PBE+D3(BJ) run on rutile GeO2 (P42/mnm), indium-on-germanium substitution (In_Ge), 12.5% In finished: calculated maximum bandgap in the neighbourhood of the Fermi energy = 1.518 eV, calculated E_gap (HOMO-LUMO) = 0.000 eV; vs experiment: undoped GeO2 (rutile, P42/mnm): band gap 4.68 eV
PBEsol+D3 run on trigonal Al2NP (P3m1), (11-20) facet, 5.2 Å film finished: E_vac − E_CBM = 3.99 eV
GGA-PBEsol run on orthorhombic GeSi11 (Pmm2) finished: calculated maximum bandgap in the neighbourhood of the Fermi energy = 0.428 eV, calculated E_gap (HOMO-LUMO) = 0.428 eV
PET-OMat-S (machine-learned potential) run on monoclinic Ge3Pd3PtSiZr4 (Pm) finished: V/N = 17.2 Å³/atom
GGA-PBE run on orthorhombic AgCo5In4NiPd (Pmm2) finished: average distance from Co to its 10 nearest neighbors = 2.623 Å
PBE+D3(BJ) run on orthorhombic Cl6CsRbSr2 (Amm2) finished: formation energy = -2.43 eV atom⁻¹
GGA-PBEsol run on tetragonal AsCuSiZr (P4/nmm) finished: formation energy = -0.69 eV atom⁻¹
GGA-PBE run on tetragonal BaO3Zr (I4/mcm), (100) facet, 11.9 Å film finished: ionization potential (IP) = 5.86 eV